band alignment in G0W0 (on r2SCAN's bands) run on CdZn4Te4Se [Imm2, orthorhombic], (010) facet finished: quasiparticle ionisation energy (IE) from G_0W_0 = 6.25 eV, E_vac − E_CBM (G_0W_0) = 4.00 eV, CBM energy above the H⁺/H₂ redox level at pH 7 (G₀W₀) = 0.03 eV, G0W0 driving force for oxygen evolution at pH 7 = 1.00 eV, limiting driving force for water splitting at pH 7 on the most stable surface (G0W0) = 0.03 eV
r2SCAN run on KTaO3 (potassium tantalate) [Pnma, orthorhombic] finished: theoretical electronic band gap = 2.3 eV; vs experimental value: KTaO3 (perovskite): band gap 3.5 eV (indirect)